Within vdW-DF, tin(II) oxide (SnO) in #216 is found to have an energy per atom referenced to the Cmc21 structure of 287.3 meV atom⁻¹.